DFT results

Ir₂SrO₆ (P3̄1m) by r2SCAN meta-GGA (remark: the magnetic order is undecided) -> max. atomic moment 0.72 Bohr magnetons, magnetic polarization J 0.00 T
In₃Mg₂Cu₃Si₄S₁₆ (P4̄) by r2SCAN meta-GGA -> bulk modulus 45 GPa
gamma-TiAl (P4/mmm), (101) surface by r2SCAN meta-GGA -> electron work function 4.4 eV
Ga₅Co₄Fe (P4/mmm) by r2SCAN meta-GGA -> max. atomic moment 2.41 Bohr magnetons, magnetic polarization J 0.00 T, absolute value of the spin polarization at EF 2 %, lowest energy among non-FM spin configurations, referenced to FM -15 meV per magnetic atom
Al₇Ga₈Ge₂SiAs₁₄ (Fmm2), (111) facet by r2SCAN meta-GGA (remark: on the GaAl3As4 side of (111), with the saddle 0.40 eV below the gas) -> kinetic barrier to dissociative adsorption of NH₃ gas with the r2SCAN meta-GGA 0.00 eV
Nb₄Mg₅O₁₅ (P1) by r2SCAN meta-GGA -> shear modulus 89 GPa, Young's modulus E 226 GPa
Mo₂W₂Ta (P4/nmm), (103) facet by r2SCAN meta-GGA -> γ_surf 3.6 J/m2
Ta₃O₂ (Aem2) by r2SCAN+rVV10 -> shear modulus 100 GPa, Young's modulus E 258 GPa
GaInSr₂O₅ (Ima2) by HSEsol -> net spin moment 0.0 μB per atom
OsSbS (Pbca) by r2SCAN+rVV10 -> volume 18 Å3/atom
Pa₅Bi₃K₈O₂₄ (P4/m) by r2SCAN meta-GGA -> ΔHf -2.6 eV/atom
Fe₃Hf₂Si (P6₃/mmc) by DFT (PBEsol) -> shear modulus 110 GPa, Young's modulus E 279 GPa
In4SbAs3 (P21/m), (001) surface by r2SCAN+rVV10 -> γ_surf 0.5 J/m2
As₄S₃₆ (C222) by HSE06 hybrid DFT -> computed smallest valence-to-conduction band separation at the same k-point 2.78 eV
InMn₂N (I4/mmm) by r2SCAN meta-GGA -> ΔHf -0.4 eV/atom
Sn2(AsO4)(PO4)(OH)2·2H2O (P-1), (100) surface by r2SCAN meta-GGA -> γ_surf 0.5 J/m2